compound; space group; system; theory; remark; density of states N(E) averaged over approximately E_F ± 0.4 eV [states/eV per atom]
SnAg6Sb; P4/mmm, no. 123; Cd substituting for Sn, 1 out of 4; HSE06 hybrid DFT; doubtful; 0.262